Computed values

## monoclinic Pb6S5(110) slab (C2/m), 5.9 Å film
LDA results
remark: doubtful: it includes the strain energy of another functional's geometry
surface energy: 0.41 J/m²